Sc6ZnIn [P4/mmm], neutral Sc vacancy (next to 4 In and 8 Sc), 32-atom cell by GAM -> DOS within ~0.4 eV of EF 1.393 states/eV per atom
TaNb₆C₃N₄ [Cm], neutral Nb monovacancy (site 4 of 6), periodic cell with 42 atoms by vdW-DF -> DOS within ~0.4 eV of EF 0.404 states/eV per atom
YIrAl₄Si₂ [P4/mmm], Ag substituting for Ir, 1 out of 4 by GGA-PBEsol -> DOS within ~0.4 eV of EF 0.342 states/eV per atom
Ta₂NbW₃ [C2/m], Mo substituting for Ta (site 2 of 3), 1 out of 12 by rMS-RPBEl -> DOS within ~0.4 eV of EF 0.662 states/eV per atom
Ag₇Al [P4/mmm], neutral Al monovacancy, periodic cell with 32 atoms by DFT-LDA -> DOS within ~0.4 eV of EF 0.293 states/eV per atom
RuPd7 [Fm-3m], neutral Pd vacancy (next to 12 Pd), 32-atom cell by DFT-LDA -> DOS within ~0.4 eV of EF 1.621 states/eV per atom
WMoCuAl₅ [P4/mmm], Ti substituting for W, 1 out of 4 by GGA-PBEsol -> DOS within ~0.4 eV of EF 0.306 states/eV per atom
KCuF₃ [Pm-3m], neutral Cu monovacancy, periodic cell with 40 atoms by DFT-LDA -> DOS within ~0.4 eV of EF 0.300 states/eV per atom